Computed values

r²SCAN ΔSCF on r²SCAN+rVV10 geometries run on hydroxylated monoclinic ZrO2(-111), with 4.5 bridging OH per nm², Zr atom (in C9H24N3Zr; bonded to 3 N, and to 2 O of the surface) of the adsorbed product of the step O-H* + Zr(NEtMe)4 → O-Zr(NEtMe)3* + HNEtMe, coverage 0.75 per nm² (remark: its lab check passed, but had no case like this; the product may have lower forms; less sure for a transition metal in a compound) finished: ΔE_B(Zr 3d5/2) relative to the substrate line = -0.83 eV, Zr 3d5/2 XPS shift due to initial-state effects, measured from the substrate's own peak = -0.79 eV, final-state term of ΔE_B(Zr 3d5/2) relative to the substrate peak = -0.04 eV
RPBE run on pseudomorphic Ir overlayer on Al(100) (remark: the same calculation in r2SCAN+rVV10 missed its lab check on wetting) finished: ΔE_f (ML 1) per atom vs. unstrained bulk metal, negative for wetting = -0.27 eV, ΔE per atom for adding monolayer 2 from unstrained bulk metal = 0.67 eV, ΔE per atom for adding monolayer 3 from unstrained bulk metal = -0.10 eV, change in surface energy on adding the first monolayer, relative to the bulk metal = -0.53 J m⁻², binding energy per atom of the first monolayer relative to free atoms (positive = bound) = 6.80 eV, energy per film atom to move the first monolayer from on top of the substrate to just below its top layer = -1.28 eV
HISS run on monoclinic HfO2 [P21/c], Cu on Hf's site, net spin 2 μB at charge +1 and 1 μB at charge 0 (remark: the same atoms are lower as another defect; the spin is unsure) finished: mass-weighted lattice relaxation ΔQ between the +1 and 0 charge states = 3.34 amu^½ Å, ΔR_max between charge states +1 and 0 = 0.18 Å
r²SCAN+rVV10 run on zinc blende Zn0.67Mg0.33O with Ga on 12.5% of the cation sites and compensating vacancies on 6.25% of the cation sites, stress-free, one quasi-random Zn23Mg16Ga6O48 cell finished: effective coordination of O atoms = 3.7, mean bond length of oxygen atoms = 1.943 Å
ωB97M-V//r²SCAN+rVV10 with a CCSD(T) cluster correction run on Si(001)-(2×1):H, reaction H* + H* → H2(g) (recombinative desorption) at the two atoms of one dimer (Si-H and C-H), 2.36 nm² cell (remark: r2SCAN+rVV10 missed its lab check on barriers) finished: activation energy = 3.28 eV, activation energy of the reverse reaction starting from the adsorbed products = 1.02 eV
HSE06 run on Li/Si co-substituted wurtzite AlN with cation-site fractions of 12.5% Li and 25% Si, stress-free, one quasi-random Al30Si12Li6N48 cell, single domain (remark: not checked against measurements) finished: e33 piezoelectric coefficient = 1.51 C/m2, e31 piezoelectric coefficient = -0.50 C/m2, e15 piezoelectric coefficient = -0.27 C/m2, piezoelectric stress constant e31,f of a clamped thin film = -0.93 C/m2
r²SCAN+rVV10 run on one copper atom on an unsupported 1T-phase TiS2 monolayer with one sulfur vacancy on the upper side (remark: this method missed its lab check) finished: adsorption energy at the most stable site, relative to the isolated atom (positive = bound) = 3.44 eV, energy of the transition state for crossing the sheet, with the free atom as zero = -1.95 eV, adsorption energy at the most stable site relative to bulk Cu, negative if more stable than the bulk = 0.69 eV, energy relative to bulk Cu at the transition state for passing through = 2.19 eV, energy of the lowest-energy site referenced to the adatom on the pristine sheet = 0.13 eV, relative energy of the pass-through transition state (zero: adatom on pristine sheet) = 1.63 eV
LAK on r²SCAN geometries run on amorphous oxide with a metal composition of In:Ga:Zn = 4:2:3, O atom (bonded to 1 In, 1 Ga and 1 Zn; 3.18 Å from the defect) at interstitial H (charge +1; as a hydroxyl; nearest metals Ga at 2.3 Å, Zn at 2.4 Å, Ga at 2.8 Å, In at 3.1 Å and Zn at 3.2 Å) (remark: such values missed their lab check; a learned potential made the glass) finished: C_Q(¹⁷O) = 4.12 MHz
r²SCAN+rVV10//rev-vdW-DF2 run on reaction MoHCp2* → MoCp2* + H* on Mo/Si-terminated tetragonal MoSi2(110) (remark: the same calculation in rev-vdW-DF2 missed its lab check) finished: transition-state energy relative to the adsorbed reactant = 0.63 eV
r²SCAN+rVV10//rev-vdW-DF2 run on the reaction N(CH3)2* → CH3NCH2* + H* on Si-terminated PtSi(011) (axes b < a < c) (remark: not checked against measurements) finished: ΔE_r (each adsorbed species calculated separately) = -0.12 eV
PBEsol run on isolated Au atom adsorbed on the bare Ta termination of θ-TaN(0001), unreacted with the surface (remark: the same calculation in r2SCAN+rVV10 missed its lab check) finished: E_b = E_slab + E_atom − E_slab+atom = 4.61 eV
rev-vdW-DF2 run on clean anatase TiO2(101) surface, ordered monolayer of the thiol C11H24OS (R-SH → RS* + H*, R = 11-hydroxyundecyl, H* on a surface anion), 5.17 molecules per nm², 2 per cell (remark: protons moved, so the layer isn't quite the equation's product) finished: count of tail torsion angles in the gauche state = 0 per cell, mean number of surface anchoring bonds = 1 per molecule, mean bond length between adsorbate S and surface Ti = 2.60 Å
ωB97M-V//ωB97X-D3(BJ) run on the gas-phase dissociative ionization e⁻ + Ga(tBu) → Ga⁺ + tBu + 2 e⁻ (remark: not checked against measurements) finished: E_th (thermochemical, 0 K) = 8.04 eV
scalar-relativistic r²SCAN run on isolated system of one neutral arsenic atom and one neutral iridium atom, lowest electronic state found, relative to the separate atoms (remark: not checked against measurements; lacks spin-orbit coupling, which matters here) finished: V(r = 1 Å) = 196.9 eV, V(r = 1.1 Å) = 122.4 eV, V(r = 1.2 Å) = 74.86 eV, V(r = 1.3 Å) = 44.67 eV, V(r = 1.4 Å) = 25.61 eV, V(r = 1.5 Å) = 13.53 eV
transition-state theory on r²SCAN+rVV10 run on amorphous Si40O40N18C10H14 cell representing SiOCN with 11 at.% H, one HF molecule, at one cell's bottleneck, centred 2.55 Å from the nearest atom of the undisturbed glass, closest contact H to O 2.33 Å (remark: not checked against measurements; the glass is a bond-switching model; for the intact gas, which may also react with the glass; uncertain by an order of magnitude or more; a real film may be far more permeable) finished: base-10 logarithm of the gas permeability of that cell in mol/(m·s·Pa) at 200 °C in the dilute limit = -9.7, base-10 logarithm of the gas permeability of that cell in mol/(m·s·Pa) at 400 °C in the dilute limit = -10.7
rev-vdW-DF2//r²SCAN+rVV10 run on bare Cu(110), full inhibitor layer of butanethiol (bound by BuSH → C4H9S* + ½ H2), 1.08 nm² cell, 5.6 molecules per nm² (remark: r2SCAN+rVV10 missed its lab check on layers' densities and losses) finished: mean energy of reaction per molecule = -1.57 eV, ΔE_r of re-attaching the weakest-held molecule = -1.64 eV
binary-encounter-Bethe (BEB) theory on Hartree-Fock orbitals with an ωB97M-V threshold run on gaseous SiH2(OMe)2, name: dimethoxysilane (remark: not checked against measurements) finished: maximum of the total ionization cross section σ_ion(E) for electron collisions = 11.7 Å², electron energy E_max at peak ionization cross section = 82 eV
HSE06 run on Pb2ZrTiO6 [R3m], La on Pb's site, on the 3a site with 9 O neighbours at a mean 2.77 Å, with the pure elements as reservoirs (remark: a lower state may be missing; a hybrid suits this metal reservoir poorly; not checked against measurements) finished: formation energy with the Fermi level at midgap = -6.20 eV, ground-state defect charge for E_F − E_V = E_g/2 = 1 e, formation energy in the +1 charge state with the Fermi level at the valence band maximum = -8.17 eV, formation energy in the 0 charge state with the Fermi level at the valence band maximum = -4.89 eV
r²SCAN+rVV10 run on HfO2 (polar orthorhombic Pca2₁) doped with Mg on 3.12% of the cation sublattice and charge-balanced by vacancies on 1.56% of O sites, (111) film at 0% biaxial strain, one quasi-random Hf31MgO63 cell, uniform polarization reversal through the tetragonal structure (remark: the tetragonal structure is distorted) finished: mean anion displacement relative to the cations = 0.541 Å, anion effective charge Z_eff averaged over its displacement = -1.95 e
PBEsol run on RhSn2 [Cmce, orthorhombic], r2SCAN structure, axes b < c < a finished: (ρ₀λ)_a, constant mean free path = 71.4 ×10⁻¹⁶ Ω m², resistivity–mean free path product for transport along b, constant-λ approximation = 16.5 ×10⁻¹⁶ Ω m², ρλ along the c axis at constant λ = 16.4 ×10⁻¹⁶ Ω m², ratio λ/⟨σ⟩ of mean free path to direction-averaged conductivity (constant λ) = 22.1 ×10⁻¹⁶ Ω m²
rev-vdW-DF2 run on SiN adsorbed on Mo(110) (remark: this method missed its lab check) finished: formation energy (gas-phase references: NH3, SiH4, H2) = -1.69 eV
ωB97M-V//ωB97X-D3(BJ) run on gaseous TiCl3(PMe3), name: trichloro(trimethylphosphine)titanium (remark: not checked against measurements) finished: adiabatic IP = 7.11 eV
ωB97M-V//ωB97X-D3(BJ) run on GeN⁻(g) → Ge⁻(g) + N(g), parent molecule: germanium mononitride (remark: not checked against measurements; unsure, as CCSD(T) disagrees) finished: 0 K dissociation energy = 4.91 eV
HSE06 on r²SCAN geometries run on In-Zn-O in the amorphous phase (In:Zn at. ratio 1:3), Zn atom (bonded to 4 O; 3.18 Å from the defect) at an O vacancy (charge 0; the missing O was bonded to 2 In and 2 Zn; nearest metals Zn at 1.6 Å, In at 2.0 Å, Zn at 2.2 Å, In at 2.6 Å and Zn at 2.7 Å) (remark: such values missed their lab check; a learned potential made the glass; it may ionize in a larger cell) finished: ⁶⁷Zn quadrupole coupling constant (C_Q) = 16.2 MHz
HSE06 (relaxed in HSE06) run on oxygen interstitial defect in a-In-Ga-O, In/Ga = 1/1, at a site where it rests at charge 0 as a peroxide ion, with O bonded to Ga at 1.92 Å, Ga at 2.08 Å, In at 2.56 Å, and O bonded to Ga at 2.07 Å, In at 2.12 Å, Fermi level at the conduction band minimum, against ½O2 (remark: a learned potential made the glass; not checked against measurements, and a related check on crystals missed; one site in one model) finished: energy required to form the defect in charge state 0 = 1.19 eV, energy required to form the defect in charge state -1 = 0.60 eV, energy required to form the defect in charge state -2 = -0.29 eV
ωB97X-D3(BJ) run on gas-phase silylation TS for B(CH3)3 + Si2H6 → CH3B(CH3)SiH3 + SiH3CH3, singlet path finished: bond-forming Si···C distance = 2.03 Å, Mayer bond order between the bond-forming Si and C atoms = 0.70
rev-vdW-DF2 run on decomposition of adsorbed CCHC to adsorbed CHC and adsorbed atomic carbon on the Ru(0001) surface (remark: this method missed its lab check) finished: transition-state energy relative to the adsorbed reactant = 0.91 eV
HSE06 run on near-interface N vacancy in Al2O3/GaN(0001), 1.5 Å into the GaN from interface 1, the Ga face, (0001), of GaN against Al2O3, at a site bonded to 4 Ga, Fermi level at the VBM of GaN, against N2 molecules (remark: one site in one model; the defect moves or rebonds away from this site; includes a wider rearrangement of the stack; not converged with the cell's size; not checked against measurements) finished: formation energy of the +3 charge state = -2.87 eV
transition-state theory on optB88-vdW//r²SCAN+rVV10 run on Si(100)-(2×1), with one H on each dimer atom, reaction Mo(CO)6 → Mo(CO)5* + CO, 1.18 nm² cell, gas at 10 Pa (remark: not checked against measurements) finished: E_a for desorption of the gaseous product (Arrhenius, 250 °C) = 0.16 eV, log10(k_des/s⁻¹) of the gaseous product at 250 °C = 12.4
transition-state theory on ωB97M-V//PBE0-D3(BJ) run on gas-phase reaction Hf(OiPr)4 + HF → HfF(OiPr)3 + iPrOH (remark: not checked against measurements; the reactants first form a complex; the barrier from the reactants' complex may be much higher) finished: log10 of the pseudo-first-order rate coefficient (s⁻¹) at 200 °C under 100 Pa of the co-reactant = 6.2, log10 of the pseudo-first-order rate coefficient (s⁻¹) at 300 °C under 100 Pa of the co-reactant = 5.3, log10 of the pseudo-first-order rate coefficient (s⁻¹) at 400 °C under 100 Pa of the co-reactant = 4.7
r²SCAN + a Boltzmann size-effect model run on HfMo2 [Fd-3m], (110) top surface, current along [1-10], single crystal with fully diffuse surfaces (remark: not checked against measurements; its bulk resistivity comes from a calculation that missed its lab check) finished: 295 K resistivity of a square nanowire, 5 nm × 5 nm cross-section = 32.4 μΩ-cm, 295 K resistivity of a square nanowire, 10 nm × 10 nm cross-section = 22.5 μΩ-cm, 295 K resistivity of a square nanowire, 20 nm × 20 nm cross-section = 17.2 μΩ-cm
HSE06+D3(BJ) run on a stack of h-BN on monolayer WSe2, interface 1 (remark: this method missed its lab check) finished: valence band offset (VBM of monolayer WSe2 less that of h-BN) = 1.53 eV, conduction band offset (CBM of h-BN less that of monolayer WSe2) = 2.25 eV